DFT results

Q: What does DFT-PBEsol give for InGaAlN3 (P3m1, no. 156)?
A: The unit-cell parameter a is 3.259 Å, the c-axis length is 8.062 Å, the ρ is 5.678 g/cc, the average nearest-neighbor distance is 1.942 Å, the min. In–1NN distance is 2.080 Å and the maximum first-shell bond length around indium is 2.173 Å.

Task: estimate the DFT-PBE result for Nb3W (Fm-3m, no. 225).
Answer: aggregate compressional wave velocity V_P 4.904 km s⁻¹, shear sound speed (polycrystalline) 2.098 km s⁻¹ and θ_D from elastic constants 272.2 K

Q: What does DFT-PBEsol give for NiRhAl2 (P4/mmm) (remark: without LO-TO splitting)?
A: The ω_max(Γ) is 402 1/cm.

Task: estimate the PET-OMAD-S+D3(BJ) (machine-learned potential) result for InAlN2 (R3m) (+1.5% biaxial strain in the (0001) plane).
Answer: energy relative to the unstrained structure 5.681 meV atom⁻¹ and mean in-plane normal stress in the tension-positive convention 4.666 GPa